{"compound": "wurtzite GaN", "system": "(V_Ga + O_N) complex, charge 0, spin 1, about Cs symmetry, nucleus: N with 3 Ga at 1.87 to 1.88 Å, 3.44 Å from the atom with the most spin", "method": "r2SCAN on HSE06 geometries", "remark": "the ground state is unsure; in a test radical the isotropic part was over 25% off the all-electron value", "¹⁴N isotropic hyperfine coupling constant [MHz]": 13.1, "¹⁴N anisotropic hyperfine constant b (A∥ = a + 2b) [MHz]": 4.69}
{"compound": "beta-Si3N4", "space_group": "P6_3/m", "system": "Fe_i, charge 0, spin 1, about S6 symmetry, nucleus: N with 3 Si at 1.73 Å, 4.44 Å from the atom with the most spin, mean of 6 alike", "method": "DD-PBE0 on HSE06 geometries", "¹⁴N isotropic hyperfine coupling constant [MHz]": -0.53, "¹⁴N anisotropic hyperfine constant b (A∥ = a + 2b) [MHz]": 0.06, "¹⁴N NQCC [MHz]": -2.40, "Voronoi spin population of the atom [electrons]": -0.001}
{"compound": "wurtzite AlN", "space_group": "P6_3mc", "system": "Si_N, charge +2, spin 3/2, about C3v symmetry, nucleus: N with 4 Al at 1.84 to 1.90 Å, 3.39 Å from the atom with the most spin, mean of 3 alike", "method": "HSE06", "¹⁴N isotropic hyperfine coupling constant [MHz]": 2.06, "¹⁴N anisotropic hyperfine constant b (A∥ = a + 2b) [MHz]": 0.84, "¹⁴N NQCC [MHz]": 0.18, "asymmetry parameter of the electric-field-gradient (EFG) tensor": 0.73, "Voronoi spin population of the atom [electrons]": 0.043, "s-orbital spin population in the atom's PAW sphere [electrons]": 0.003}
{"compound": "sinoite (Si2N2O)", "system": "Zn_Si, charge -1, spin 1/2, about C1 symmetry, nucleus: N with 2 Si at 1.65 to 1.67 Å and 1 Zn at 1.93 Å, 3.02 Å from the atom with the most spin", "method": "r2SCAN on HSE06 geometries", "remark": "in a test radical the isotropic part was over 25% off the all-electron value", "¹⁴N isotropic hyperfine coupling constant [MHz]": 16.6, "¹⁴N anisotropic hyperfine constant b (A∥ = a + 2b) [MHz]": 4.08}